Computed values

body-centred cubic molybdenum (211) surface carrying one silicon adatom per surface cell, 146 Å² surface cell; r2SCAN; average Mo-Si bonding distance, added atoms to substrate atoms: 2.75 Å